Computed values

Compound	Space group	Case	Method	Result
LiCr(CO3)2	R-3	element: Li	r²SCAN+U	mean binding energy of the Li 5.32 eV per atom; mean voltage for removing all the Li 5.32 V; swelling with the Li, against the emptied crystal -1.4 %; energy above rivals with all the Li removed 109 meV per atom; mean voltage of taking out all its Li 5.32 V
LiMnAsO<sub>4</sub>	Pc, no. 7	element: Li	r²SCAN+U	mean binding energy of the Li 4.20 eV per atom; mean voltage for removing all the Li 4.20 V; swelling with the Li, against the emptied crystal 7.2 %; energy above rivals with all the Li removed 166 meV per atom; energy above rivals once emptied of Li 166 meV per atom
LiVSi<sub>2</sub>O<sub>6</sub> clinopyroxene	C2/c, no. 15	element: Li	r²SCAN+U	mean binding energy of the Li 3.42 eV per atom; mean voltage for removing all the Li 3.42 V; swelling with the Li, against the emptied crystal 1.6 %; energy above rivals with all the Li removed 61 meV per atom; mean voltage of taking out all its Li 3.42 V
lithium chromium titanium oxide LiCrTiO<sub>4</sub>	Pmc2<sub>1</sub>, no. 26	element: Li	r²SCAN+U	mean binding energy of the Li 3.98 eV per atom; mean voltage for removing all the Li 3.98 V; swelling with the Li, against the emptied crystal 6.2 %; energy above rivals with all the Li removed 107 meV per atom; mean voltage of taking out all its Li 3.98 V